Computed values

compound  symmetry  case  functional  remark  work function φ [eV]
Hf₂TiTe₆ (hafnium titanium telluride)  C2/m  2D sheet, 1 layer  DFT (r2SCAN)  -  4.87
Y-Pt-In compound Y₂PtIn  P4/mmm  (110) surface plane, 5.0 Å film  rMS-RPBEl  -  3.07
Li₂ZnSi (lithium zinc silicide)  F4̄3m  (110) surface plane, 4.2 Å film  hybrid DFT (HSE06)  doubtful  3.15
Nb-V-Ru compound NbVRu₂  P4/mmm  (110) surface plane, 8.2 Å film  DFT (r2SCAN)  -  4.67
Hf-Ti-Al compound HfTi₂Al₄  I4/mmm  (101) surface plane, 16.6 Å film  hybrid DFT (HSE06)  -  4.49
Ti-In compound Ti₈In  I4/mmm  (100) surface plane, 17.7 Å film  hybrid DFT (HSE06)  -  3.16
Fe2Pd6Cu  Fmmm  (001) surface, 11.6 Å film  DFT (r2SCAN)  -  4.77
Co₅Si (cobalt silicide)  P4/mmm  (101) surface plane, 5.0 Å film  DFT (LDA)  -  4.56
Ta3Au2  I4/mmm  (001) surface, 15.2 Å film  hybrid DFT (HSE06)  -  4.97
Au-In compound Au₂In  I4/mcm  (101) surface plane, 9.1 Å film  hybrid DFT (HSE06)  -  4.52
La-Rh-Ga compound LaRhGa  P4/nmm  (100) surface plane, 10.7 Å film  WC  -  2.86
Ti-Pt-Zn compound Ti₄PtZn  -  (101)-oriented film, about 9 Å thick, with Mn for the outermost Ti  DFT (PBEsol)  -  3.90